An O atom (bonded to 1 Ga and 2 Zn at 1.82 to 1.88 Å) in underdense amorphous InGaZnO4 of density 5.24 g/cm³ (defect-free, quenched sample 1) was studied in HSE06 on r²SCAN geometries (remark: such values missed their lab check; a learned potential made the glass), where its ¹⁷O QCC (C_Q) equals 4.98 MHz.
Within PBE0-D3(BJ)//ωB97X-D3(BJ), the gas-phase dissociative electron attachment e⁻ + SiF2I2 → SiF2I + I⁻ (remark: not checked against measurements) is found to have a thermodynamic threshold (T = 0 K) of 0.17 eV.
An ordered monolayer of the carboxylic acid C19H38O2 (R-COOH → RCOO* + H*, R = octadecyl, H* on a surface anion) on anatase-type TiO2 with a clean exposed (101) plane (3.45 molecules per nm², 2 per cell) was studied in optB88-vdW on rev-vdW-DF2 geometries (remark: this kind of calculation missed its lab check; such changes were mostly too negative), where its ΔΦ (vacuum level shift, no band bending) equals -1.14 eV.
interstitial F in the subsurface of Si-terminated CoSi2(111) (the most weakly bound atom of an adsorbed layer of 4.0 F atoms/nm² (2 per cell), with the others left on the surface, most stable site 2.58 to 5.16 Å deep) was studied in BEEF-vdW on rescaled rev-vdW-DF2 geometries (remark: the same calculation in rev-vdW-DF2 missed its lab check on pure metals; the thin clean slab is slightly more stable with its upper planes slid; a whole plane shifted sideways, so it may depend on the slab's size), where its relative energy (on-surface fluorine taken as zero) equals 3.95 eV.